First-principles data

DFT-PBEsol run on (101)-oriented alpha-cristobalite SiO2 with 4.9 Q3 Si-OH surface sites per nm², band of the O-H stretch of weakly hydrogen-bonded OH bonded to Si (one mode per cell) at the reacting site after the step O-H* + SiMe2(NMe2)2 → O-SiMe2(NMe2)* + HNMe2, 1.6 nm² surface cell (remark: the product may have lower forms) finished: average bond length for the stretching mode = 0.982 Å